First-principles data

1. alpha-SrSiO$_3$, substitutional Sc on the Sr site (site 1 of 2), 1 out of 6: PBEsol substitution energy E$_{sub}$ 2.35 eV
2. Yb$_4$Rh$_7$Sb$_6$ (space group No. 229), substitutional In on the Sb site, 1 out of 24: BEEF-vdW substitution energy E$_{sub}$ 0.69 eV
3. Cd2SnO4 (space group Pbam), Se substituting for O (5-fold site), 1 in 16: PBEsol substitution energy E$_{sub}$ 2.94 eV
4. AgCNS (space group No. 58), substitutional Cu on the Ag site, 1 out of 8: r2SCAN substitution energy E$_{sub}$ -0.17 eV
5. Ti$_4$C$_3$O (space group No. 65), substitutional Ge on the C site (site 2 of 2), 1 out of 12: PET-OMat-S (machine-learned potential) substitution energy E$_{sub}$ 3.48 eV
6. Ta2NbSb (space group P42/mmc), Mo substituting for Nb, 1 in 8: OFR2 (remark: doubtful: it includes the strain energy of another functional's geometry) substitution energy E$_{sub}$ 0.30 eV
7. 4Hb-TaS$_2$, substitutional Sn on the Ta site (site 2 of 2), 1 out of 12: PET-OMat-S (machine-learned potential) (remark: doubtful: it includes the strain energy of another functional's geometry) substitution energy E$_{sub}$ 3.89 eV
8. ScHfRhZn (space group No. 99), substitutional Al on the Zn site, 1 out of 8: r2SCAN substitution energy E$_{sub}$ -0.28 eV
9. Cu$_3$NbSeTe$_3$ (space group No. 160), substitutional P on the Se site, 1 out of 4: r2SCAN substitution energy E$_{sub}$ 1.42 eV
10. ordered In$_{0.75}$Al$_{0.25}$P$_{0.75}$Sb$_{0.25}$ (space group No. 6), substitutional As on the Sb site, 1 out of 4: LDA (remark: doubtful: it includes the strain energy of another functional's geometry) substitution energy E$_{sub}$ -0.67 eV
11. ordered Sn$_{0.375}$Ge$_{0.375}$Si$_{0.25}$ (space group No. 25), substitutional As on the Si site (next to 2 Ge and 2 Sn), 1 out of 8: r2SCAN (remark: doubtful) substitution energy E$_{sub}$ 0.04 eV
12. NiB2SiO6 (space group R-3), Fe substituting for Ni, 1 in 7: r2SCAN+rVV10 (remark: doubtful: the run may have ended in a false, metastable or unconverged electronic or spin state) substitution energy E$_{sub}$ 0.21 eV
13. LaRh$_6$Ge$_3$As (space group No. 187), substitutional Zn on the Ge site, 1 out of 9: r2SCAN (remark: doubtful) substitution energy E$_{sub}$ 0.92 eV
14. MgIn$_8$ (space group No. 139), substitutional Zn on the Mg site, 1 out of 4: r2SCAN substitution energy E$_{sub}$ 0.59 eV
15. SrRh$_2$B$_2$ (space group No. 70), substitutional Ba on the Sr site, 1 out of 8: PET-MAD-S 1.6 (machine-learned potential) substitution energy E$_{sub}$ 0.59 eV
16. KFeO$_2$ (space group No. 122), substitutional Pb on the Fe site, 1 out of 8: PBEsol substitution energy E$_{sub}$ 1.98 eV